Simulation summary

We ran LDA on TiTaPtAl3 (Amm2) and found that its electronic density of states near the Fermi level (within about 0.4 eV) is 0.495 states/eV per atom.
We ran r2SCAN+rVV10 on monoclinic PtNi₄Rh₃Ag (Cm, monoclinic) (remark: doubtful: it includes the strain energy of another functional's geometry) and found that its ΔE_mix vs. Fmm2 AgRh₃Pt₅ and Fmm2 AgRh₃Ni₅ is -17.19 meV atom⁻¹.
We ran r2SCAN+rVV10 on HfTiIr2Ni4Ge4 (I4mm) (remark: doubtful: the cell and its end members may not have kept one structure) and found that its ΔE_mix vs. P4mm TiIrNi₂Ge₂ and P4mm HfIrNi₂Ge₂ is 3.830 meV atom⁻¹.
When the orthorhombic ordered Si₀.₅Ge₀.₅(001) surface (Pnnm, orthorhombic) (d_slab = 7.9 Å, hydrogen termination) is calculated with PBEsol, the computed Eg is 1.13 eV. In the lab, Si0.5Ge0.5 (alloy, amorphous) shows an optical gap of 1.45 eV (film, hydrogenated a-Si,Ge:H, about 50 at.% Ge, glow discharge, Tauc plot).